| formula | space group | theory | V/N [Å3/atom] |
|---|---|---|---|
| Lu2Hf3S9 | C2/m, monoclinic | r²SCAN+D4 | 23 |
| Ti8C7 | Fm-3m, cubic | r2SCAN | 11 |